| Crystal | Symmetry | System | Functional | Remark | Substitution energy [eV] |
|---|---|---|---|---|---|
| MgSc4In3 | No. 51 | substitutional Zr on the Sc site (Zr(Sc)) (site 2 of 2), 1 in 16 | rMS-RPBEl | doubtful: it includes the strain energy of another functional's geometry | 0.3 |
| ZnS | No. 156 | substitutional Ta on the Zn site (Ta(Zn)) (site 2 of 8), 1 in 24 | PBEsol | doubtful | 3.4 |
| Hf3Sb | No. 1 | substitutional Sn on the Sb site (Sn(Sb)), 1 in 8 | PBEsol | - | 0.5 |
| Hf6RuIn2 | No. 189 | substitutional Zn on the In site (Zn(In)), 1 in 6 | r2SCAN+SOC | doubtful: it includes the strain energy of another functional's geometry | 0.5 |
| Ba4N2FBr | R-3m | S substituting for N, 1 in 8 | r2SCAN+D3(BJ) | - | -2.4 |
| c-In2O3 | - | substitutional Rh on the In site (Rh(In)) (site 1 of 2), 1 in 16 | MS0 | doubtful: it includes the strain energy of another functional's geometry | 1.8 |
| Ta3GeN | No. 63 | substitutional Bi on the Ge site (Bi(Ge)), 1 in 6 | r2SCAN+SOC | - | 3.2 |
| Ga3Al3P5Sb | No. 8 | substitutional Mg on the Al site (Mg(Al)) (site 1 of 3), 1 in 9 | r2SCAN | - | 0.7 |
| Sr2TiPbO6 | No. 14 | substitutional N on the O site (N(O)) (site 2 of 3), 1 in 24 | r2SCAN | - | 5.1 |
| Pt2Sn3 | No. 167 | substitutional Bi on the Sn site (Bi(Sn)), 1 in 18 | r2SCAN+SOC | doubtful: it includes the strain energy of another functional's geometry | 0.6 |
| Mg3Y3AgCuZn | No. 143 | substitutional Al on the Zn site (Al(Zn)), 1 in 6 | SevenNet-l3i5 (machine-learned potential) | - | -0.2 |
| SnGe2Te3 | No. 8 | substitutional Li on the Ge site (Li(Ge)) (site 4 of 4), 1 in 12 | PET-OMAD-S (machine-learned potential) | - | -1.4 |
| cubic BaMoO3 | - | substitutional Cs on the Ba site (Cs(Ba)), 1 in 8 | r2SCAN | doubtful | 3.0 |
| 4H-Ge | - | Cd substitutional (Cd(Ge)) (site 2 of 2), 1 in 72 | LDA | doubtful: it includes the strain energy of another functional's geometry | 1.2 |
| La2Au7Al3 | No. 10 | substitutional Ga on the Al site (Ga(Al)) (next to 2 Al and 6 Au), 1 in 6 | r2SCAN | - | 0.3 |
| cubic PdSe2 | - | substitutional Ta on the Pd site (Ta(Pd)), 1 in 8 | PET-OMat-S (machine-learned potential) | - | -0.3 |
| Cd6HgSe7 | No. 160 | substitutional Zn on the Cd site (Zn(Cd)) (site 4 of 6), 1 in 18 | vdW-DF2 | doubtful: it includes the strain energy of another functional's geometry | -0.2 |
| AuAgSn4 | No. 12 | substitutional As on the Sn site (As(Sn)), 1 in 16 | r2SCAN+rVV10 | - | 0.3 |
| EuBi2O4Br | No. 123 | substitutional Ti on the Eu site (Ti(Eu)), 1 in 4 | SevenNet-0 (machine-learned potential) | - | -0.3 |
| sulphotsumoite (Bi3Te2S) | - | substitutional Cl on the Te site (Cl(Te)) (6-fold site), 1 in 12 | r2SCAN+D3(BJ) | - | -0.5 |
| HfZrTiN3 | No. 187 | substitutional C on the N site (C(N)) (next to 3 Hf, 2 N and 3 Ti), 1 in 24 | MACE-MPA-0 (machine-learned potential) | - | 1.6 |
| Ga5Al2As4Sb3 | No. 8 | substitutional Te on the As site (Te(As)) (site 4 of 4), 1 in 12 | PET-OMat-S (machine-learned potential) | - | 0.4 |
| HfTe3 | No. 11 | substitutional Ta on the Hf site (Ta(Hf)), 1 in 8 | r2SCAN | doubtful: it includes the strain energy of another functional's geometry | 1.5 |
| Ba2Au4Ga3Sn | No. 21 | substitutional Ni on the Au site (Ni(Au)) (site 2 of 3), 1 in 12 | r2SCAN | - | 0.8 |